formula	case	method	remark	result
amorphous InGaZnO4 (cooled at 3 K/ps)	O atom (bonded to 2 In, 1 Ga and 1 Zn at 1.96 to 2.35 Å), defect-free, quenched sample 3	LAK on r²SCAN geometries	such values missed their lab check; a learned potential made the glass	¹⁷O NMR quadrupolar coupling parameter C_Q 2.78 MHz
amorphous indium zinc oxide with an atomic In:Zn ratio of 1:3	O atom (bonded to 1 In and 3 Zn; 3.08 Å from the defect) at an O vacancy holding one H (charge +1; as H on metal; the missing O was bonded to 2 In and 2 Zn; nearest metals Zn at 1.8 Å, In at 2.2 Å, In at 2.4 Å, Zn at 2.6 Å and Zn at 3.0 Å)	LAK on r²SCAN geometries	such values missed their lab check; a learned potential made the glass	¹⁷O NMR quadrupolar coupling parameter C_Q 2.32 MHz
In-Ga-Zn oxide (amorphous, 4:1:1 metal atomic ratio)	O atom (bonded to 4 In; 2.81 Å from the defect) at interstitial H (charge -1; as H on metal; nearest metals In at 1.9 Å, In at 2.0 Å, Ga at 2.8 Å, In at 3.0 Å and In at 3.1 Å)	DFT (r2SCAN)	such values missed their lab check; a learned potential made the glass; usually not the lowest form at this charge	¹⁷O NMR quadrupolar coupling parameter C_Q 2.27 MHz; electric field gradient asymmetry parameter 0.07
amorphous indium gallium oxide with an atomic In:Ga ratio of 1:5	O atom (bonded to 3 Ga; 2.55 Å from the defect) at interstitial H (charge +1; as a hydroxyl; nearest metals Ga at 2.5 Å, Ga at 2.5 Å, Ga at 2.7 Å, Ga at 2.8 Å and Ga at 3.1 Å)	LAK on r²SCAN geometries	such values missed their lab check; a learned potential made the glass	¹⁷O NMR quadrupolar coupling parameter C_Q 4.61 MHz
amorphous indium zinc oxide with an atomic In:Zn ratio of 1:2	O atom (bonded to 2 In and 2 Zn; 2.46 Å from the defect) at interstitial H (charge -1; as H on metal; nearest metals Zn at 1.6 Å, In at 2.0 Å, Zn at 2.3 Å, Zn at 2.8 Å and In at 3.3 Å)	HSE06 on r²SCAN geometries	such values missed their lab check; a learned potential made the glass; usually not the lowest form at this charge	¹⁷O NMR quadrupolar coupling parameter C_Q 1.99 MHz
amorphous In-Ga-Zn oxide (In:Ga:Zn = 2:1:1)	O atom (bonded to 1 In and 2 Ga at 1.85 to 2.14 Å), defect-free, quenched sample 6	r²SCAN with semicore states	such values missed their lab check; a learned potential made the glass	¹⁷O NMR quadrupolar coupling parameter C_Q 5.01 MHz
amorphous In-Ga-Zn oxide (In:Ga:Zn = 1:1:2)	O atom (bonded to 1 Ga and 2 Zn at 1.89 to 1.95 Å), defect-free, quenched sample 4	DFT (r2SCAN)	such values missed their lab check; a learned potential made the glass	¹⁷O NMR quadrupolar coupling parameter C_Q 4.86 MHz; electric field gradient asymmetry parameter 0.71
amorphous In-Zn oxide (In:Zn = 5:1)	O atom (bonded to 4 In; 2.96 Å from the defect) at an O vacancy holding one H (charge +1; as H on metal; the missing O was bonded to 3 In; nearest metals In at 2.1 Å, In at 2.3 Å, In at 2.5 Å, In at 3.1 Å and In at 3.2 Å)	LAK on r²SCAN geometries	such values missed their lab check; a learned potential made the glass	¹⁷O NMR quadrupolar coupling parameter C_Q -2.35 MHz
amorphous gallium zinc oxide with an atomic Ga:Zn ratio of 1:2	O atom (neighbours Zn at 1.90 Å (which has 4 O), Zn at 1.91 Å (3 O), Zn at 1.93 Å (4 O); 2.94 Å from the defect) at an O vacancy holding two H (charge 0; as two H on metals; the missing O was bonded to 1 Ga and 3 Zn; nearest metals Zn at 1.6 Å, Ga at 1.9 Å, Zn at 1.9 Å, Zn at 3.0 Å and Zn at 3.2 Å)	DFT (r2SCAN)	such values missed their lab check; a learned potential made the glass	¹⁷O NMR quadrupolar coupling parameter C_Q 4.77 MHz; electric field gradient asymmetry parameter 0.50
a-Ga$_{2}$O$_{3}$	O atom (bonded to 3 Ga; 2.60 Å from the defect) at an O vacancy (charge +2; the missing O was bonded to 3 Ga; nearest metals Ga at 1.8 Å, Ga at 2.2 Å, Ga at 2.4 Å, Ga at 2.4 Å and Ga at 3.2 Å)	LAK on r²SCAN geometries	such values missed their lab check; a learned potential made the glass; includes a lasting rearrangement of the glass	¹⁷O NMR quadrupolar coupling parameter C_Q 5.58 MHz
amorphous In-Ga-Zn oxide (In:Ga:Zn = 3:1:2)	O atom (bonded to 3 In and 1 Ga; 2.35 Å from the defect) at interstitial H (charge -1; as H on metal; nearest metals In at 1.8 Å, Ga at 2.2 Å, Zn at 2.3 Å, In at 3.1 Å and In at 3.3 Å)	LAK on r²SCAN geometries	such values missed their lab check; a learned potential made the glass; usually not the lowest form at this charge	¹⁷O NMR quadrupolar coupling parameter C_Q -3.57 MHz